Formula, Space group, Method, "Near-Fermi-level density of states (DOS, window half-width ≈ 0.4 eV) [states/eV per atom]"
In2BiSe4, Imma, HSEsol, 0.221